Si2GeSSe5 (P3m1) | rVV10 | K0 39 GPa